Calculated properties

Compound; Space group; System; Theory; Remark; Result
Ag₅Se₄; I4/m; -; PET-MAD-S 1.6 (machine-learned potential); -; enthalpy of formation -0.03 eV atom⁻¹
FrSnBr3; Pm-3m; -; HSE06; -; enthalpy of formation -1.32 eV atom⁻¹
TiVZn₄ (1 1 0); P4/mmm; thickness t = 7.7 Å; r2SCAN; doubtful; "density of states N(E) averaged over approximately EF ± 0.2 eV 0.462 states/eV per atom; degree of spin polarisation around EF 1.46 %; maximum spin magnetic moment on a single atom 2.286 Bohr magnetons"
Al₅N₂AsSb₂; Imm2; -; SevenNet-0 (machine-learned potential); -; elastic Debye temperature θD 267.6 K